polar Pca2₁ Hf0.5Zr0.5O2 with cation-site fractions of 6.25% Mg and 12.5% Nb, zero stress, one Hf13Zr13Nb4Mg2O64 special quasirandom structure (SQS); r2SCAN+rVV10 (remark: not checked against measurements); calculated band gap (counting any defect levels) 3.33 eV
Al0.67Sc0.33N in the sodium chloride structure with Hf occupying 2.08% of the cation positions and C occupying 2.08% of the anion positions, zero stress, one Al31Sc16HfCN47 special quasirandom structure (SQS); r2SCAN+rVV10 (remark: the same calculation in HSE06 missed its lab check); calculated band gap (counting any defect levels) 1.39 eV
(Be, Ge) co-doped layered hexagonal GaN with 8.33% Be and 8.33% Ge on the cation sites, layers held flat, zero stress, one Ga40Be4Ge4N48 special quasirandom structure (SQS); DFT-LDA (remark: the same calculation in HSE06 missed its lab check); calculated band gap (counting any defect levels) 1.52 eV
layered hexagonal (held flat) ZnO with Co on 4.17% of the cation sites, stress-free, one quasi-random Zn46Co2O48 cell; DFT (PBEsol) (remark: the same calculation in HSE06 missed its lab check); calculated band gap (counting any defect levels) 0.00 eV
calcium- and titanium-codoped wurtzite AlN, with 16.7% and 16.7% of cation sites occupied, respectively, (0001) thin film, in-plane biaxial strain +1%, one Al32Ca8Ti8N48 quasirandom supercell, homogeneous ferroelectric switching along the path through the planar h-BN-like configuration; HSE06 on r2SCAN+rVV10 geometries; calculated band gap (at the transition state) 1.50 eV
hexagonal wurtzite AlN with a cation-site Hf fraction of 2.08% and an anion-site C fraction of 2.08%, zero stress, one Al47HfCN47 special quasirandom structure (SQS); HSE06 on r2SCAN+rVV10 geometries (remark: this method missed its lab check); calculated band gap (counting any defect levels) 5.10 eV
zinc blende AlN with Mg on 6.25% of the cation sites and W on 2.08% of the cation sites, stress-free, one quasi-random Al44Mg3WN48 cell; DFT (PBEsol) (remark: the same calculation in HSE06 missed its lab check); calculated band gap (counting any defect levels) 2.01 eV
zinc- and titanium-codoped wurtzite AlN, with 8.33% and 8.33% of cation sites occupied, respectively, (0001) epitaxial film, +1% biaxial strain, alloy modeled by one Al40Zn4Ti4N48 SQS, polarization reversal of 48 formula units along the lowest path found without constraints; HSE06 on r2SCAN+rVV10 geometries; calculated band gap (at the transition state) 2.93 eV
HfO2:Ti (Pca2₁, Ti on 6.25% of cation sites), (001) film, 0% biaxial strain, Hf30Ti2O64 SQS cell, homogeneous polarization switching with polar and spacer layers interchanged; HSE06 on r2SCAN+rVV10 geometries; calculated band gap (at the transition state) 4.79 eV
Hf0.5Zr0.5O2:Ho (Pca2₁, 12.5% cation-site substitution, 3.12% of O sites vacant for charge balance), stress-free, single Hf14Zr14Ho4O62 special quasirandom structure, collective polarization reversal through the Pbcm intermediate with oxygen crossing the cation planes; HSE06 on r2SCAN+rVV10 geometries (remark: 4f levels left out); calculated band gap (at the transition state) 4.80 eV
Hf0.5Zr0.5O2:Ba (Pca2₁, 3.12% cation-site substitution, 1.56% of O sites vacant for charge balance), Zr16Hf15BaO63 SQS supercell, one configuration, matched to the polar phase's (111) plane at -1% biaxial strain, own lowest-energy orientation; HSE06 on r2SCAN+rVV10 geometries (remark: not checked against measurements); calculated band gap (counting any defect levels) 5.41 eV
bilayer of HfSSe (S-Hf-Se from the bottom) on HfSSe (Se-Hf-S from the bottom) in AcB AcB stacking, stacking written from the bottom layer up, anion sites capitalized; HSE06 on r2SCAN+rVV10 geometries (remark: not checked against measurements); calculated band gap 1.48 eV